Computed values

tetragonal Ni1 Ti2 (I4/mmm, No. 139), -1.2% biaxial strain in the (001) plane by GGA-PBEsol => D(E) averaged from about 0.2 eV below to about 0.2 eV above EF 0.800 states/eV per atom, average Fermi velocity 3.228 10⁵ m/s, strain energy 2.384 meV per atom, average of the two in-plane principal stresses (tension taken as positive) -2.057 GPa
YCuOSe (P4/nmm) by GGA-PBEsol => electron band mass 0.23 m₀
orthorhombic Al1 Ga2 N1 P2 (Imm2, No. 44) by PBEsol on HSE06 bands+SOC => spherically averaged electron mobility μn (300 K) 1350 cm2/V·s, average electron mobility in the strained plane at room temperature 1166 cm2/V·s, electron drift mobility at room temperature, perpendicular to the strain plane 1719 cm2/V·s, directionally averaged hole mobility at room temperature 178.3 cm2/V·s, mean in-plane hole mobility at room temperature (plane of strain) 221.2 cm2/V·s, out-of-plane hole mobility at room temperature (normal to the strain plane) 92.36 cm2/V·s
Te4AsP3Cl4 (P3m1) by PET-MAD-S 1.6+D3(BJ) (machine-learned potential) (remark: doubtful: it relaxed to a cell whose proportions differ from the given one's by over 8%) => average volume per atom 25.5 Å^3/atom